Computed values

r2SCAN+rVV10 run on La4SiTeSe2 in P2/m finished: resistivity × MFP, worst axis = 29.7 ×10⁻¹⁶ Ω m²
r2SCAN+rVV10 run on RbPrHgSe3 in Cmcm finished: hole effective mass along a = 0.43 m0, b-axis hole mass mh,b = 1.6 m0, mh* along c = 2.1 m0